Relaxed structures from a DFT study of the aqueous cleavage of the Ge-H bond of GeH(SiH3)2-H (a cluster model of SiGe) by water (helped by H3PO4); 3 further explicit waters

They can include metastable forms and fragments. Learned potentials proposed many of the starting structures.

The reactants' complex (1 Ge, 19 H, 8 O, 1 P and 2 Si atoms, singlet), relaxed in B3LYP-D4 in a continuum of water:
31
pbc="F F F"
Si 3.559 -0.725 0.123
Ge 2.423 0.351 -1.688
Si 2.427 2.734 -1.457
H 3.144 -0.013 -3.008
O -3.415 0.076 1.032
O -1.422 0.97 2.405
P -0.047 1.117 1.654
O 0.482 -0.33 1.325
O -0.328 1.847 0.285
O 0.933 1.86 2.473
O -1.899 0.476 -1.303
O -3.054 -2.696 1.089
O -0.883 -1.846 -0.33
H 2.977 -2.06 0.414
H 4.988 -0.92 -0.247
H 3.52 0.102 1.354
H 0.982 -0.176 -1.814
H 3.64 3.285 -2.121
H 2.468 3.138 -0.031
H 1.235 3.344 -2.101
H -3.381 -0.906 1.082
H -3.125 0.283 0.118
H -2.213 0.601 1.867
H -0.051 -0.907 0.691
H -0.921 1.361 -0.372
H -1.939 0.664 -2.253
H -1.515 -0.428 -1.203
H -2.871 -3.095 1.955
H -3.716 -3.274 0.676
H -0.37 -2.547 -0.76
H -1.632 -2.285 0.143

The products' complex (1 Ge, 19 H, 8 O, 1 P and 2 Si atoms, singlet), relaxed in B3LYP-D4 in a continuum of water:
31
pbc="F F F"
Si 3.489 2.05 -0.691
Ge 1.901 0.64 -1.798
Si 0.143 1.724 -3.022
H -4.386 -2.495 1.113
O -0.85 -2.028 2.066
O -2.16 0.238 2.228
P -1.84 1.287 1.093
O -0.279 1.479 1.058
O -2.268 0.646 -0.285
O -2.551 2.557 1.34
O -1.177 -1.727 -0.616
O 1.08 -0.2 -0.353
O 1.762 -1.36 2.019
H 4.391 1.224 0.15
H 4.288 2.786 -1.703
H 2.763 3.02 0.166
H 2.564 -0.5 -2.603
H 0.706 2.318 -4.261
H -0.454 2.796 -2.189
H -0.901 0.732 -3.381
H -1.081 -2.728 2.695
H 0.131 -1.874 2.149
H -1.655 -0.637 2.197
H 0.261 0.803 0.516
H -1.909 -0.276 -0.474
H -1.528 -2.427 -1.187
H -1.152 -2.081 0.306
H 0.379 -0.836 -0.627
H -3.741 -2.094 1.06
H 2.389 -2.091 1.909
H 1.687 -0.943 1.127
